First-principles data

We ran HSE on a F–vacancy defect pair (FO–VSi) in disilicon dinitride oxide (space group Cmc2₁) (charge -2, spin 1/2, about C1 symmetry, nucleus: F with 1 Si at 1.58 Å, part of the defect, 3.0 Å from the atom with the most spin) and found that its net spin within the atom's Voronoi cell is 0.001 electrons and its p contribution to the site's PAW-sphere spin magnetisation is 0.001 electrons.
When CH₃I* on Al-terminated θ-CuAl₂(001) is calculated with r2SCAN+rVV10//rev-vdW-DF2 (remark: the same calculation in rev-vdW-DF2 missed its lab check), the ΔE_ads (negative for stable adsorption) is -0.53 eV and the formation energy referenced to gas-phase CH₄, HI and H₂ is 0.20 eV.
When a surface Ru atom (bonded to 9 Ru, and to F of the adsorbate; 1.2 Å below the adsorbate-free surface's top heavy atom) beside reacted NF3 (split into FN (on Ru) and 2 × F (on Ru)) on Ru(0001), with a quarter layer of O in hcp hollows (2×2) (coverage 0.99 per nm²) is calculated with PBEsol ΔSCF on r2SCAN+rVV10 geometries (remark: its lab check passed, but had no case like this; other products may be lower), the Ru 3d5/2 core-electron binding energy (CEBE) from E_F on a scale anchored to one measured line is 280.07 eV and the Ru 3d5/2 BE shift from the substrate signal is 0.08 eV.
When an O atom (neighbours Zn at 1.94 Å (which has 4 O), Zn at 1.95 Å (4 O), Zn at 2.01 Å (4 O), Zn at 2.03 Å (4 O); 2.41 Å from the defect) at interstitial H (charge 0; as H on metal; nearest metals Zn at 1.7 Å, Zn at 1.7 Å, Zn at 2.5 Å, Zn at 2.9 Å and Zn at 3.0 Å) in amorphous In-Zn oxide (In:Zn = 1:5) is calculated with HSE06 on r2SCAN geometries (remark: a learned potential made the glass; the structure isn't a minimum in HSE06; this form is never the stable one in HSE06), the integrated s spin density within the atom's PAW sphere is 0.004 electrons and the p spin population ρ_p inside the atom's PAW sphere is 0.095 electrons.
When an isolated slab of 8 cation layers cleaved from bulk rutile TiO₂ (P42/mnm) along the (110) plane (no adsorbates) is calculated with r2SCAN+rVV10 (remark: not checked against measurements), the average bond length of 2-fold coordinated surface O is 1.82 angstrom, the Bader partial charge averaged over surface oxygen atoms bridging 2 cations is -1.03 e, the average bond length of 3-fold coordinated surface O is 1.97 angstrom and the Bader partial charge averaged over surface oxygen atoms bridging 3 cations is -1.20 e.
We ran r²SCAN on diffusion of interstitial Al along the Σ3(111)[11̄0] symmetric tilt grain boundary of RhAl with the CsCl structure (remark: not checked against measurements) and found that its diffusion barrier along [11̄0] is 1.23 eV, its diffusion barrier along [112̄] is 1.23 eV, its lowest activation energy for migration along the boundary minus that in the bulk is 1.04 eV and its migration barrier in the easiest direction minus the bulk's, plus the segregation energy is -5.78 eV.
We ran DD-r2SCAN on Au replacing Ga (AuGa) in IGZO (space group P2/m) (cation-ordered structure, lowest-energy configuration for each charge state) (remark: the supercell may bias an open shell's anisotropy; not checked against measurements) and found that its slope of defect formation energy vs. (001) biaxial tensile strain, charge state +1, Fermi level at VBM is -65 meV/% and its strain derivative of the defect formation energy under uniaxial tension along [100], charge state +1, Fermi level at the VBM is 32 meV/%.
When the gas-phase ion-pair formation e⁻ + SOBr → SBr⁺ + O⁻ + e⁻ is calculated with ωB97M-V//ωB97X-D3(BJ) (remark: not checked against measurements), the thermochemical reaction threshold ΔE(0 K) is 12.55 eV.